Simulation summary

Within DFT (r2SCAN), ZrO₂ (T phase, P42/nmc symmetry) (epitaxially strained to the (001) plane of the polar phase at -1% biaxial strain, in its own lowest-energy orientation) (remark: not checked against measurements) is found to have a mean electronic dielectric constant of 5.08.

nickel-doped ZrO₂, monoclinic P21/c polymorph, 3.12% cation-site substitution, 1.56% of O sites vacant as compensation (cell and ions relaxed to zero stress, single Zr₃₁NiO₆₃ SQS cell) was studied in DFT (PBEsol) (remark: not checked against measurements), where its mean electronic dielectric constant equals 5.31.

polar orthorhombic (Pca21) ZrO2 with Y on 6.25% of the cation sites, Ga on 6.25% of the cation sites and compensating vacancies on 3.12% of the O sites (stress-free, one quasi-random Zr28Y2Ga2O62 cell) was studied in DFT (PBEsol) (remark: not checked against measurements), where its mean electronic dielectric constant equals 5.33.

Within DFT (r2SCAN), Ba-doped, O-deficient tetragonal HfO₂ (P42/nmc) with Ba on 3.12% of cation sites and compensating vacancies on 1.56% of O sites (Hf₃₁BaO₆₃ SQS supercell, one configuration, matched to the polar phase's (111) plane at +1% biaxial strain, own lowest-energy orientation) (remark: not checked against measurements; the tetragonal cell is distorted, and is tetragonal only on average) is found to have a mean electronic dielectric constant of 4.72.

Within DFT-LDA, monoclinic (P21/c) ZrO2 with Ba on 3.12% of the cation sites and Ta on 6.25% of the cation sites (stress-free, one quasi-random Zr29Ta2BaO64 cell) (remark: not checked against measurements) is found to have a mean electronic dielectric constant of 5.37.

polar orthorhombic (Pca21) Hf₀.₅Zr₀.₅O₂ with Sm on 12.5% of the cation sites and compensating vacancies on 3.12% of the O sites (cell and ions relaxed to zero stress, single Hf₁₄Zr₁₄Sm₄O₆₂ SQS cell) was studied in r2SCAN+rVV10 (remark: not checked against measurements; the polar phase is strongly distorted), where its mean electronic dielectric constant equals 4.79.

samarium-doped ZrO₂, monoclinic P21/c polymorph, 12.5% cation-site substitution, 3.12% of O sites vacant as compensation (cell and ions relaxed to zero stress, single Zr₂₈Sm₄O₆₂ SQS cell) was studied in r2SCAN+rVV10 (remark: not checked against measurements), where its mean electronic dielectric constant equals 4.76.

Ge-substituted ZrO₂ (monoclinic, P21/c) with a Ge cation fraction of 25% (cell and ions relaxed to zero stress, single Zr₂₄Ge₈O₆₄ SQS cell) was studied in DFT (PBEsol) (remark: not checked against measurements; the monoclinic phase is strongly distorted), where its mean electronic dielectric constant equals 5.20.

tetragonal (P42/nmc) ZrO2 with Sc on 6.25% of the cation sites and compensating vacancies on 1.56% of the O sites (clamped to the polar phase's (111) plane at 0% biaxial strain, in its own lowest orientation, one quasi-random Zr30Sc2O63 cell) was studied in DFT (r2SCAN) (remark: not checked against measurements), where its mean electronic dielectric constant equals 5.03.

ytterbium-doped ZrO₂, monoclinic P21/c polymorph, 12.5% cation-site substitution, 3.12% of O sites vacant as compensation (cell and ions relaxed to zero stress, single Zr₂₈Yb₄O₆₂ SQS cell) was studied in hybrid DFT (HSE06) (remark: not checked against measurements), where its mean electronic dielectric constant equals 4.36.

Within DFT-LDA, Si-doped t-Hf₀.₅Zr₀.₅O₂ (P42/nmc, 9.38% Si on cation sites) (cell and ions relaxed to zero stress, single Zr₁₅Hf₁₄Si₃O₆₄ SQS cell) (remark: not checked against measurements; the tetragonal cell is distorted, and is tetragonal only on average; the cell is held, and may deform if free) is found to have a mean electronic dielectric constant of 5.18.

Within DFT (r2SCAN), tetragonal (P42/nmc) HfO2 with In on 6.25% of the cation sites and compensating vacancies on 1.56% of the O sites (clamped to the polar phase's (001) plane at 0% biaxial strain, in its own lowest orientation, one quasi-random Hf30In2O63 cell) (remark: not checked against measurements; the tetragonal cell is distorted, and is tetragonal only on average) is found to have a mean electronic dielectric constant of 4.66.

polar orthorhombic (Pca21) ZrO₂ with Sc on 12.5% of the cation sites and Ta on 12.5% of the cation sites (cell and ions relaxed to zero stress, single Zr₂₄Sc₄Ta₄O₆₄ SQS cell) was studied in hybrid DFT (HSE06) (remark: not checked against measurements), where its mean electronic dielectric constant equals 4.71.

Within r2SCAN+rVV10, Nd-doped, O-deficient tetragonal HfO₂ (P42/nmc) with Nd on 6.25% of cation sites and compensating vacancies on 1.56% of O sites (Hf₃₀Nd₂O₆₃ SQS supercell, one configuration, matched to the polar phase's (111) plane at -2% biaxial strain, own lowest-energy orientation) (remark: not checked against measurements; the tetragonal cell is distorted, and is tetragonal only on average) is found to have a mean electronic dielectric constant of 4.72.

tetragonal (P42/nmc) HfO2 with La on 6.25% of the cation sites and compensating vacancies on 1.56% of the O sites (stress-free, one quasi-random Hf30La2O63 cell) was studied in DFT (PBEsol) (remark: not checked against measurements; the tetragonal cell is distorted, and is tetragonal only on average), where its mean electronic dielectric constant equals 5.13.

Si-doped t-HfO₂ (P42/nmc) at 6.25% of cation sites, with dopants filling successive neighbouring cation planes perpendicular to the polar-phase b axis (fully relaxed Hf₃₀Si₂O₆₄ supercell) was studied in hybrid DFT (HSE06) (remark: not checked against measurements; the tetragonal cell is distorted, and is tetragonal only on average), where its mean electronic dielectric constant equals 4.31.